Calculated properties

crystal  space group  case  method  remark  result
TaSi2  P6222  Ir solute, rich limits set by the pure elements or spontaneous vacancies, ignoring other compounds  optB86b-vdW on r2SCAN geometries  not checked against measurements  activation energy for interstitial diffusion at equilibrium under Ta-rich conditions, referenced to the most stable site 4.28 eV; activation energy for interstitial diffusion at equilibrium under Si-rich conditions, referenced to the most stable site 4.55 eV
MoP  P-6m2  Ti solute, rich limits set by the pure elements or spontaneous vacancies, ignoring other compounds  optB86b-vdW on r2SCAN geometries  not checked against measurements  activation energy for interstitial diffusion at equilibrium under Mo-rich conditions, referenced to the most stable site 7.19 eV; activation energy for interstitial diffusion at equilibrium under P-rich conditions, referenced to the most stable site 8.56 eV